Relaxed structures from a DFT study of CH2NCCH adsorbed on Al/Cu-terminated η2-CuAl(001) (axes b < c < a)

They can include metastable forms and reference structures, such as a clean host or a free molecule. Learned potentials proposed many of the starting structures, and made any amorphous part.

A slab (Al60C3Cu55H3N), relaxed in rev-vdW-DF2 with the first 80 atoms held:
122
Lattice="11.861 0 0 -5.7262 10.3872 0 0 0 27.5" pbc="T T F"
Al 3.222 1.439 6
Cu 5.719 1.651 6.026
Al -0.295 3.516 6
Cu 2.202 3.728 6.026
Al 8.048 5.594 6
Cu -1.315 5.806 6.026
Al 4.531 7.671 6
Cu 7.028 7.883 6.026
Al 1.013 9.749 6
Cu 3.511 9.961 6.026
Al 8.217 1.863 6.053
Al 4.699 3.94 6.053
Al 1.182 6.018 6.053
Al -2.335 8.095 6.053
Al 6.008 10.173 6.053
Cu 1.074 1.818 7.314
Cu 9.417 3.895 7.314
Cu 5.9 5.973 7.314
Cu 2.382 8.05 7.314
Cu -1.135 10.128 7.314
Cu 10.333 1.429 7.399
Cu 6.815 3.507 7.399
Cu 3.298 5.584 7.399
Cu -0.219 7.662 7.399
Cu -3.737 9.739 7.399
Al 5.745 1.694 8.638
Al 2.228 3.772 8.638
Al -1.29 5.849 8.638
Al 7.054 7.926 8.638
Al 3.536 10.004 8.638
Al 2.954 0.985 8.86
Al -0.563 3.063 8.86
Al 7.78 5.14 8.86
Al 4.263 7.217 8.86
Al 0.745 9.295 8.86
Al 0.163 0.276 9.083
Al 8.507 2.353 9.083
Al 4.989 4.431 9.083
Al 1.472 6.508 9.083
Al -2.046 8.586 9.083
Cu 7.436 0.541 10.321
Cu 3.919 2.618 10.321
Cu 0.401 4.696 10.321
Cu -3.116 6.773 10.321
Cu 5.227 8.851 10.321
Cu 4.834 0.152 10.406
Cu 1.317 2.229 10.406
Cu -2.201 4.307 10.406
Cu 6.143 6.384 10.406
Cu 2.625 8.462 10.406
Al 9.552 0.107 11.668
Cu 0.189 0.319 11.694
Al 2.686 0.531 11.72
Al 6.035 2.185 11.668
Cu 8.532 2.397 11.694
Al -0.832 2.608 11.72
Al 2.517 4.262 11.668
Cu 5.015 4.474 11.694
Al 7.512 4.686 11.72
Al -1 6.34 11.668
Cu 1.497 6.551 11.694
Al 3.995 6.763 11.72
Al -4.518 8.417 11.668
Cu -2.02 8.629 11.694
Al 0.477 8.841 11.72
Cu 7.404 0.486 12.982
Cu 3.886 2.564 12.982
Cu 0.369 4.641 12.982
Cu -3.148 6.718 12.982
Cu 5.195 8.796 12.982
Cu 4.802 0.097 13.067
Cu 1.284 2.175 13.067
Cu -2.233 4.252 13.067
Cu 6.111 6.33 13.067
Cu 2.593 8.407 13.067
Al 0.214 0.362 14.305
Al 8.557 2.44 14.305
Al 5.04 4.517 14.305
Al 1.523 6.595 14.305
Al -1.995 8.672 14.305
Al 5.786 1.769 14.531
Al 7.097 7.994 14.527
Al 3.577 10.07 14.534
Al 2.264 3.805 14.578
Al -1.285 5.873 14.599
Al 3.006 1.004 14.73
Al -0.55 3.075 14.691
Al 7.773 5.203 14.747
Al 4.29 7.266 14.75
Al 0.779 9.349 14.73
Cu -0.268 7.531 16.003
Cu 10.247 1.292 16.069
Cu 6.747 3.375 16.075
Cu 0.658 5.095 16.07
Cu 3.182 5.477 16.066
Cu -3.83 9.604 16.062
Cu 7.703 0.993 16.183
Cu 4.159 3.071 16.173
Cu -2.832 7.204 16.185
Cu 5.476 9.293 16.191
Al 0.608 1.046 17.105
Al 8.985 3.144 17.108
Al 5.406 5.153 17.099
Al -1.618 9.294 17.081
Cu 3.05 1.142 17.217
Cu -0.452 3.245 17.16
Cu 0.821 9.454 17.22
Al 5.511 1.324 17.298
Cu 7.907 5.317 17.253
Cu 4.312 7.36 17.256
Al 6.824 7.539 17.296
Al 3.259 9.558 17.277
Al 1.763 7.12 17.43
Al 2.051 3.446 17.559
Al -1.383 5.608 17.592
N 0.99 6.278 19.089
C -0.482 6.295 19.311
C 2.366 4.192 19.434
C 1.678 5.28 19.451
H -0.782 7.331 19.531
H 3.054 3.822 20.192
H -0.719 5.663 20.181

A slab (Al60C3Cu55H3N), relaxed in rev-vdW-DF2 with the first 80 atoms held:
122
Lattice="11.861 0 0 -5.7262 10.3872 0 0 0 27.5" pbc="T T F"
Al 3.222 1.439 6
Cu 5.719 1.651 6.026
Al -0.295 3.516 6
Cu 2.202 3.728 6.026
Al 8.048 5.594 6
Cu -1.315 5.806 6.026
Al 4.531 7.671 6
Cu 7.028 7.883 6.026
Al 1.013 9.749 6
Cu 3.511 9.961 6.026
Al 8.217 1.863 6.053
Al 4.699 3.94 6.053
Al 1.182 6.018 6.053
Al -2.335 8.095 6.053
Al 6.008 10.173 6.053
Cu 1.074 1.818 7.314
Cu 9.417 3.895 7.314
Cu 5.9 5.973 7.314
Cu 2.382 8.05 7.314
Cu -1.135 10.128 7.314
Cu 10.333 1.429 7.399
Cu 6.815 3.507 7.399
Cu 3.298 5.584 7.399
Cu -0.219 7.662 7.399
Cu -3.737 9.739 7.399
Al 5.745 1.694 8.638
Al 2.228 3.772 8.638
Al -1.29 5.849 8.638
Al 7.054 7.926 8.638
Al 3.536 10.004 8.638
Al 2.954 0.985 8.86
Al -0.563 3.063 8.86
Al 7.78 5.14 8.86
Al 4.263 7.217 8.86
Al 0.745 9.295 8.86
Al 0.163 0.276 9.083
Al 8.507 2.353 9.083
Al 4.989 4.431 9.083
Al 1.472 6.508 9.083
Al -2.046 8.586 9.083
Cu 7.436 0.541 10.321
Cu 3.919 2.618 10.321
Cu 0.401 4.696 10.321
Cu -3.116 6.773 10.321
Cu 5.227 8.851 10.321
Cu 4.834 0.152 10.406
Cu 1.317 2.229 10.406
Cu -2.201 4.307 10.406
Cu 6.143 6.384 10.406
Cu 2.625 8.462 10.406
Al 9.552 0.107 11.668
Cu 0.189 0.319 11.694
Al 2.686 0.531 11.72
Al 6.035 2.185 11.668
Cu 8.532 2.397 11.694
Al -0.832 2.608 11.72
Al 2.517 4.262 11.668
Cu 5.015 4.474 11.694
Al 7.512 4.686 11.72
Al -1 6.34 11.668
Cu 1.497 6.551 11.694
Al 3.995 6.763 11.72
Al -4.518 8.417 11.668
Cu -2.02 8.629 11.694
Al 0.477 8.841 11.72
Cu 7.404 0.486 12.982
Cu 3.886 2.564 12.982
Cu 0.369 4.641 12.982
Cu -3.148 6.718 12.982
Cu 5.195 8.796 12.982
Cu 4.802 0.097 13.067
Cu 1.284 2.175 13.067
Cu -2.233 4.252 13.067
Cu 6.111 6.33 13.067
Cu 2.593 8.407 13.067
Al 0.214 0.362 14.305
Al 8.557 2.44 14.305
Al 5.04 4.517 14.305
Al 1.523 6.595 14.305
Al -1.995 8.672 14.305
Al 5.787 1.755 14.515
Al 2.252 3.861 14.518
Al 3.576 10.084 14.529
Al -1.231 5.845 14.58
Al 7.029 7.953 14.563
Al 2.983 1.05 14.738
Al 7.784 5.122 14.66
Al 4.237 7.271 14.742
Al 0.767 9.344 14.731
Al -0.497 3.09 14.775
Cu -2.915 7.118 15.888
Cu -3.784 9.598 15.948
Cu -0.318 7.543 16.026
Cu 10.278 1.281 16.11
Cu 6.714 3.342 16.056
Cu 3.204 5.436 16.072
Cu 5.483 9.245 16.102
Cu 7.713 0.981 16.176
Cu 4.151 3.036 16.184
Cu 0.606 5.16 16.267
Al 8.957 3.143 17.088
Al 5.406 5.145 17.138
Cu 7.83 5.3 17.107
Al 1.879 7.206 17.125
Cu 3.059 1.065 17.234
Al 1.924 3.294 17.24
Cu 4.365 7.364 17.249
Cu 0.883 9.435 17.227
Al 5.51 1.262 17.27
Cu -0.496 3.225 17.312
Al 3.349 9.614 17.304
Al -1.571 9.186 17.412
Al 0.441 0.815 17.481
Al 6.866 7.572 17.478
Al -1.57 5.733 17.582
C -3.953 10.167 18.528
C -3.706 8.732 18.56
N -2.449 8.324 18.887
C -2.091 6.963 19.234
H 2.352 0.31 19.315
H -2.906 6.468 19.786
H -1.199 6.996 19.881

A slab (Al60C3Cu55H3N), relaxed in rev-vdW-DF2 with the first 80 atoms held:
122
Lattice="11.861 0 0 -5.7262 10.3872 0 0 0 27.5" pbc="T T F"
Al 3.222 1.439 6
Cu 5.719 1.651 6.026
Al -0.295 3.516 6
Cu 2.202 3.728 6.026
Al 8.048 5.594 6
Cu -1.315 5.806 6.026
Al 4.531 7.671 6
Cu 7.028 7.883 6.026
Al 1.013 9.749 6
Cu 3.511 9.961 6.026
Al 8.217 1.863 6.053
Al 4.699 3.94 6.053
Al 1.182 6.018 6.053
Al -2.335 8.095 6.053
Al 6.008 10.173 6.053
Cu 1.074 1.818 7.314
Cu 9.417 3.895 7.314
Cu 5.9 5.973 7.314
Cu 2.382 8.05 7.314
Cu -1.135 10.128 7.314
Cu 10.333 1.429 7.399
Cu 6.815 3.507 7.399
Cu 3.298 5.584 7.399
Cu -0.219 7.662 7.399
Cu -3.737 9.739 7.399
Al 5.745 1.694 8.638
Al 2.228 3.772 8.638
Al -1.29 5.849 8.638
Al 7.054 7.926 8.638
Al 3.536 10.004 8.638
Al 2.954 0.985 8.86
Al -0.563 3.063 8.86
Al 7.78 5.14 8.86
Al 4.263 7.217 8.86
Al 0.745 9.295 8.86
Al 0.163 0.276 9.083
Al 8.507 2.353 9.083
Al 4.989 4.431 9.083
Al 1.472 6.508 9.083
Al -2.046 8.586 9.083
Cu 7.436 0.541 10.321
Cu 3.919 2.618 10.321
Cu 0.401 4.696 10.321
Cu -3.116 6.773 10.321
Cu 5.227 8.851 10.321
Cu 4.834 0.152 10.406
Cu 1.317 2.229 10.406
Cu -2.201 4.307 10.406
Cu 6.143 6.384 10.406
Cu 2.625 8.462 10.406
Al 9.552 0.107 11.668
Cu 0.189 0.319 11.694
Al 2.686 0.531 11.72
Al 6.035 2.185 11.668
Cu 8.532 2.397 11.694
Al -0.832 2.608 11.72
Al 2.517 4.262 11.668
Cu 5.015 4.474 11.694
Al 7.512 4.686 11.72
Al -1 6.34 11.668
Cu 1.497 6.551 11.694
Al 3.995 6.763 11.72
Al -4.518 8.417 11.668
Cu -2.02 8.629 11.694
Al 0.477 8.841 11.72
Cu 7.404 0.486 12.982
Cu 3.886 2.564 12.982
Cu 0.369 4.641 12.982
Cu -3.148 6.718 12.982
Cu 5.195 8.796 12.982
Cu 4.802 0.097 13.067
Cu 1.284 2.175 13.067
Cu -2.233 4.252 13.067
Cu 6.111 6.33 13.067
Cu 2.593 8.407 13.067
Al 0.214 0.362 14.305
Al 8.557 2.44 14.305
Al 5.04 4.517 14.305
Al 1.523 6.595 14.305
Al -1.995 8.672 14.305
Al 5.803 1.786 14.524
Al 7.107 7.996 14.511
Al 3.577 10.062 14.541
Al 2.248 3.79 14.565
Al -1.3 5.868 14.6
Al 3.012 0.991 14.734
Al -0.555 3.087 14.734
Al 4.304 7.265 14.684
Al 0.766 9.341 14.746
Al 7.752 5.195 14.781
Cu 3.232 5.479 15.885
Cu 0.648 5.054 15.983
Cu -0.26 7.49 16.043
Cu 10.245 1.291 16.087
Cu 4.127 3.021 16.108
Cu -3.815 9.576 16.062
Cu 7.685 0.972 16.171
Cu 6.648 3.404 16.161
Cu -2.866 7.173 16.22
Cu 5.49 9.283 16.163
Al 0.59 0.96 17.143
Al 8.938 3.12 17.092
Cu 4.293 7.356 17.132
Al -1.616 9.227 17.127
Cu 3.067 1.066 17.24
Cu -0.419 3.201 17.241
Al 6.728 7.405 17.224
Al 5.504 1.297 17.282
Cu 7.835 5.263 17.327
Cu 0.836 9.399 17.252
Al 3.272 9.555 17.271
Al 1.833 7.049 17.447
Al 2.069 3.29 17.526
Al 5.074 4.986 17.575
Al -1.475 5.586 17.559
C 0.082 4.885 18.583
C 1.454 5.4 18.603
N 2.43 4.515 18.942
C 3.804 4.861 19.268
H -0.107 4.195 19.43
H 3.851 5.825 19.8
H 4.2 4.078 19.935

A slab (Al60C3Cu55H3N), relaxed in rev-vdW-DF2 with the first 80 atoms held:
122
Lattice="11.861 0 0 -5.7262 10.3872 0 0 0 27.5" pbc="T T F"
Al 3.222 1.439 6
Cu 5.719 1.651 6.026
Al -0.295 3.516 6
Cu 2.202 3.728 6.026
Al 8.048 5.594 6
Cu -1.315 5.806 6.026
Al 4.531 7.671 6
Cu 7.028 7.883 6.026
Al 1.013 9.749 6
Cu 3.511 9.961 6.026
Al 8.217 1.863 6.053
Al 4.699 3.94 6.053
Al 1.182 6.018 6.053
Al -2.335 8.095 6.053
Al 6.008 10.173 6.053
Cu 1.074 1.818 7.314
Cu 9.417 3.895 7.314
Cu 5.9 5.973 7.314
Cu 2.382 8.05 7.314
Cu -1.135 10.128 7.314
Cu 10.333 1.429 7.399
Cu 6.815 3.507 7.399
Cu 3.298 5.584 7.399
Cu -0.219 7.662 7.399
Cu -3.737 9.739 7.399
Al 5.745 1.694 8.638
Al 2.228 3.772 8.638
Al -1.29 5.849 8.638
Al 7.054 7.926 8.638
Al 3.536 10.004 8.638
Al 2.954 0.985 8.86
Al -0.563 3.063 8.86
Al 7.78 5.14 8.86
Al 4.263 7.217 8.86
Al 0.745 9.295 8.86
Al 0.163 0.276 9.083
Al 8.507 2.353 9.083
Al 4.989 4.431 9.083
Al 1.472 6.508 9.083
Al -2.046 8.586 9.083
Cu 7.436 0.541 10.321
Cu 3.919 2.618 10.321
Cu 0.401 4.696 10.321
Cu -3.116 6.773 10.321
Cu 5.227 8.851 10.321
Cu 4.834 0.152 10.406
Cu 1.317 2.229 10.406
Cu -2.201 4.307 10.406
Cu 6.143 6.384 10.406
Cu 2.625 8.462 10.406
Al 9.552 0.107 11.668
Cu 0.189 0.319 11.694
Al 2.686 0.531 11.72
Al 6.035 2.185 11.668
Cu 8.532 2.397 11.694
Al -0.832 2.608 11.72
Al 2.517 4.262 11.668
Cu 5.015 4.474 11.694
Al 7.512 4.686 11.72
Al -1 6.34 11.668
Cu 1.497 6.551 11.694
Al 3.995 6.763 11.72
Al -4.518 8.417 11.668
Cu -2.02 8.629 11.694
Al 0.477 8.841 11.72
Cu 7.404 0.486 12.982
Cu 3.886 2.564 12.982
Cu 0.369 4.641 12.982
Cu -3.148 6.718 12.982
Cu 5.195 8.796 12.982
Cu 4.802 0.097 13.067
Cu 1.284 2.175 13.067
Cu -2.233 4.252 13.067
Cu 6.111 6.33 13.067
Cu 2.593 8.407 13.067
Al 0.214 0.362 14.305
Al 8.557 2.44 14.305
Al 5.04 4.517 14.305
Al 1.523 6.595 14.305
Al -1.995 8.672 14.305
Al 5.749 1.766 14.53
Al 2.259 3.839 14.51
Al -1.252 5.916 14.535
Al 7.101 7.995 14.525
Al 3.594 10.051 14.543
Al 2.955 1.047 14.745
Al 7.811 5.181 14.723
Al 4.315 7.234 14.72
Al -0.55 3.097 14.762
Al 0.777 9.327 14.811
Cu 7.643 0.904 15.978
Cu 6.765 3.357 16.017
Cu 3.207 5.427 16.041
Cu 10.162 1.31 16.14
Cu -0.324 7.521 16.106
Cu -3.82 9.611 16.067
Cu 4.172 3.057 16.177
Cu 0.626 5.113 16.163
Cu -2.865 7.218 16.173
Cu 5.487 9.297 16.176
Al 0.563 0.994 17.114
Al 5.405 5.125 17.096
Al 1.909 7.214 17.066
Cu 7.843 5.293 17.198
Cu 4.346 7.36 17.196
Al -1.634 9.341 17.152
Cu 3.054 1.158 17.256
Cu -0.531 3.196 17.27
Al 1.969 3.378 17.283
Al -1.59 5.377 17.262
Al 6.809 7.535 17.295
Al 5.556 1.446 17.433
Cu 0.788 9.414 17.413
Al 3.385 9.657 17.416
Al 8.763 2.927 17.562
C 7.022 0.27 19.049
N 6.755 1.526 18.988
C 2.245 9.699 19.082
C 7.797 2.492 19.354
H 7.332 3.414 19.73
H 2.258 8.902 19.832
H 8.457 2.061 20.124
